We ran MACE-MPA-0 (machine-learned potential) on Cl4 Pb1 Sn1 (space group R-3m) and found that its second-order elastic constant C44 is 17.59 GPa.